DFT results

LaTa2O6 [C2/m] by r²SCAN -> oxygen 2p occupation number per atom 4.8, O 2p-band center vs. EF (occupied states) -5.85 eV
NaUO3Cl [P21/m] by r²SCAN+rVV10 -> chlorine 3p occupation number per atom 5.4, VBM-referenced center of mass of the occupied Cl 3p partial DOS -1.44 eV
Sb2Se3 [C2/m] by r²SCAN+rVV10 -> antimony 5s occupation number per atom 1.9, VBM-referenced center of mass of the occupied Sb 5s partial DOS -8.56 eV, antimony 5p occupation number per atom 2.5, selenium 4p occupation number per atom 4.4, VBM-referenced center of mass of the occupied Se 4p partial DOS -2.81 eV
InCu3Pd6 [P21/m] by r²SCAN -> indium 5p occupation number per atom 2.0, In 5p-band center vs. EF (occupied states) -3.83 eV
H6O2KAlF6 [Pa-3] by r²SCAN -> hydrogen 1s occupation number per atom 0.4, VBM-referenced center of mass of the occupied H 1s partial DOS -6.50 eV, fluorine 2p occupation number per atom 5.7, VBM-referenced center of mass of the occupied F 2p partial DOS -1.27 eV
In3K2CsBr6 [C2/m] by r²SCAN+rVV10 -> cesium 5p occupation number per atom 5.9, VBM-referenced center of mass of the occupied Cs 5p partial DOS -7.68 eV, potassium 3p occupation number per atom 6.0, VBM-referenced center of mass of the occupied K 3p partial DOS -13.06 eV, indium 5s occupation number per atom 1.9, VBM-referenced center of mass of the occupied In 5s partial DOS -2.61 eV
scandium disilicide (ScSi2) [C2/m] by r²SCAN -> scandium 3d occupation number per atom 2.1, Sc 3d-band center vs. EF (occupied states) -2.26 eV, silicon 3p occupation number per atom 3.0, Si 3p-band center vs. EF (occupied states) -4.42 eV
MnAc2N4 [P21/m] by r²SCAN -> manganese 3d occupation number per atom 5.0, Mn 3d-band center vs. EF (occupied states) -4.69 eV, actinium 6d occupation number per atom 1.2, Ac 6d-band center vs. EF (occupied states) -3.58 eV, actinium 5f occupation number per atom 0.4, Ac 5f-band center vs. EF (occupied states) -3.06 eV
C7H6BrCl [Pna21] by r²SCAN+rVV10 -> carbon 2p occupation number per atom 3.1, hydrogen 1s occupation number per atom 0.7, VBM-referenced center of mass of the occupied H 1s partial DOS -5.86 eV, bromine 4p occupation number per atom 5.1, VBM-referenced center of mass of the occupied Br 4p partial DOS -2.35 eV, chlorine 3p occupation number per atom 5.2
Pd5Hf4Ca [P4/mmm] by r²SCAN -> hafnium 5d occupation number per atom 2.9, Hf 5d-band center vs. EF (occupied states) -2.81 eV, palladium 4d occupation number per atom 9.2, Pd 4d-band center vs. EF (occupied states) -3.92 eV
NiCuF5 [P-1] by r²SCAN+U -> copper 3d occupation number per atom 9.0, Cu 3d-band center vs. EF (occupied states) -3.20 eV, nickel 3d occupation number per atom 7.9, Ni 3d-band center vs. EF (occupied states) -3.16 eV, fluorine 2p occupation number per atom 5.6, F 2p-band center vs. EF (occupied states) -3.06 eV
Sn3YLa4 [I4/mcm] by r²SCAN -> tin 5s occupation number per atom 1.3, Sn 5s-band center vs. EF (occupied states) -7.20 eV, tin 5p occupation number per atom 3.0, Sn 5p-band center vs. EF (occupied states) -1.88 eV
PuK2CsO5 [Immm] by r²SCAN+U -> cesium 5p occupation number per atom 5.9, VBM-referenced center of mass of the occupied Cs 5p partial DOS -7.05 eV, potassium 3p occupation number per atom 6.0, VBM-referenced center of mass of the occupied K 3p partial DOS -12.19 eV, plutonium 6d occupation number per atom 1.7, VBM-referenced center of mass of the occupied Pu 6d partial DOS -3.01 eV
NpPa2Na3Se6 [C2/m] by r²SCAN+rVV10 -> protactinium 6d occupation number per atom 2.5, protactinium 5f occupation number per atom 1.8, Pa 5f-band center vs. EF (occupied states) -1.09 eV, neptunium 6d occupation number per atom 2.0, neptunium 5f occupation number per atom 4.2, Np 5f-band center vs. EF (occupied states) -1.37 eV
Hf27P16 [Immm] by r²SCAN -> hafnium 5d occupation number per atom 3.2, Hf 5d-band center vs. EF (occupied states) -2.53 eV, phosphorus 3p occupation number per atom 3.7, P 3p-band center vs. EF (occupied states) -4.45 eV
GaZn2Hf2 [Cmmm] by r²SCAN -> hafnium 5d occupation number per atom 3.5, Hf 5d-band center vs. EF (occupied states) -1.99 eV, zinc 3d occupation number per atom 9.9, Zn 3d-band center vs. EF (occupied states) -7.44 eV, gallium 4s occupation number per atom 1.2, Ga 4s-band center vs. EF (occupied states) -6.86 eV
Cs2NaInH6 [Fm-3m] by r²SCAN -> cesium 5p occupation number per atom 6.0, VBM-referenced center of mass of the occupied Cs 5p partial DOS -7.94 eV, indium 5s occupation number per atom 0.9, VBM-referenced center of mass of the occupied In 5s partial DOS -5.61 eV, indium 5p occupation number per atom 2.0, VBM-referenced center of mass of the occupied In 5p partial DOS -2.49 eV
ScHf4Fe5 [P4/mmm] by r²SCAN -> scandium 3d occupation number per atom 2.0, Sc 3d-band center vs. EF (occupied states) -1.48 eV, hafnium 5d occupation number per atom 3.2, Hf 5d-band center vs. EF (occupied states) -2.33 eV, iron 3d occupation number per atom 7.0, Fe 3d-band center vs. EF (occupied states) -1.42 eV
Al3Ag8 [C2/m] by r²SCAN -> silver 4d occupation number per atom 9.8, Ag 4d-band center vs. EF (occupied states) -5.37 eV, aluminum 3p occupation number per atom 2.6, Al 3p-band center vs. EF (occupied states) -3.59 eV
Zr4Nb2C3P3 [C2/c] by r²SCAN -> zirconium 4d occupation number per atom 2.9, niobium 4d occupation number per atom 4.0, carbon 2p occupation number per atom 3.3, C 2p-band center vs. EF (occupied states) -3.38 eV, phosphorus 3p occupation number per atom 3.7, P 3p-band center vs. EF (occupied states) -3.21 eV
Co3AuAl4 [P4/mmm] by r²SCAN -> cobalt 3d occupation number per atom 8.0, Co 3d-band center vs. EF (occupied states) -2.04 eV, gold 5d occupation number per atom 9.5, Au 5d-band center vs. EF (occupied states) -6.60 eV, aluminum 3p occupation number per atom 2.4, Al 3p-band center vs. EF (occupied states) -4.53 eV
PbRb2As2O7 [C2/c] by r²SCAN -> rubidium 4p occupation number per atom 6.0, VBM-referenced center of mass of the occupied Rb 4p partial DOS -9.25 eV, lead 6s occupation number per atom 1.9, VBM-referenced center of mass of the occupied Pb 6s partial DOS -4.91 eV, lead 6p occupation number per atom 0.8, VBM-referenced center of mass of the occupied Pb 6p partial DOS -3.63 eV
Pt3RhNb [Cmcm] by r²SCAN -> niobium 4d occupation number per atom 4.0, Nb 4d-band center vs. EF (occupied states) -3.59 eV, rhodium 4d occupation number per atom 8.3, Rh 4d-band center vs. EF (occupied states) -2.84 eV, platinum 5d occupation number per atom 8.9, Pt 5d-band center vs. EF (occupied states) -3.80 eV
Bi2GaLa7N2 [I4/mmm] by r²SCAN+rVV10 -> nitrogen 2p occupation number per atom 3.8, N 2p-band center vs. EF (occupied states) -3.39 eV